DFT results

## ScPt2Zn in I4/mmm, [100] axis strained uniaxially by -1.5%
r2SCAN+SOC results
density of states within about 0.2 eV of the Fermi level: 0.297 states/eV per atom
mean Fermi velocity: 7.141 10⁵ m/s
energy relative to the unstrained cell: 1.482 meV/atom
uniaxial stress, positive in tension: -1.893 GPa

## PtTe in Cmcm
LDA+SOC results
density of states within about 0.2 eV of the Fermi level: 0.448 states/eV per atom
mean Fermi velocity: 7.437 10⁵ m/s

## TaNb2CN2 in Cm
HSE06 hybrid DFT results
density of states within about 0.2 eV of the Fermi level: 0.383 states/eV per atom

## RuRh in Pmma
DFT (PBEsol) results
density of states within about 0.2 eV of the Fermi level: 1.102 states/eV per atom
mean Fermi velocity: 4.137 10⁵ m/s
Drude plasma energy (mean over directions): 7.462 eV
resistivity times mean free path, ρλ (mean over directions): 4.861 10⁻¹⁶ Ω m²

## PtAg3 in Pm-3m, [111] axis strained uniaxially by +1%
DFT-LDA results
density of states within about 0.2 eV of the Fermi level: 0.334 states/eV per atom
mean Fermi velocity: 8.493 10⁵ m/s

## WPt5 in P-62m, [1-100] axis strained uniaxially by +2%
optB88-vdW results
density of states within about 0.2 eV of the Fermi level: 1.123 states/eV per atom
energy relative to the unstrained cell: 4.445 meV/atom
uniaxial stress, positive in tension: 4.294 GPa

## RuRh2Ag in P4/mmm
r2SCAN meta-GGA results
density of states within about 0.2 eV of the Fermi level: 0.873 states/eV per atom
mean Fermi velocity: 4.799 10⁵ m/s
Drude plasma energy (mean over directions): 6.791 eV
Drude plasma energy (in the basal plane): 7.301 eV
Drude plasma energy (along c): 5.633 eV
resistivity times mean free path, ρλ (mean over directions): 6.273 10⁻¹⁶ Ω m²

## TiIr2 in Cmmm
DFT-LDA results
density of states within about 0.2 eV of the Fermi level: 0.588 states/eV per atom

## Pd2Au2Zn in I4/mmm
r2SCAN meta-GGA results
density of states within about 0.2 eV of the Fermi level: 0.249 states/eV per atom

## cobalt monosilicide (CoSi) in Pnma, uniaxial ε_[010] = +1%, ε⊥ = 0
HSE06 hybrid DFT results
density of states within about 0.2 eV of the Fermi level: 0.180 states/eV per atom

## Ti2Ge in I4/mcm
r2SCAN meta-GGA results
density of states within about 0.2 eV of the Fermi level: 0.458 states/eV per atom
Drude plasma energy (mean over directions): 3.428 eV
Drude plasma energy (in the basal plane): 2.725 eV
Drude plasma energy (along c): 4.517 eV
resistivity times mean free path, ρλ (mean over directions): 17.11 10⁻¹⁶ Ω m²
resistivity times mean free path, ρλ (in the basal plane): 25.02 10⁻¹⁶ Ω m²

## V2Cr3 in I4/mmm, (110)-plane biaxial strain: +0.5%
MS0 results
density of states within about 0.2 eV of the Fermi level: 0.663 states/eV per atom
energy relative to the unstrained cell: 0.680 meV/atom
mean in-plane stress, positive in tension: 1.698 GPa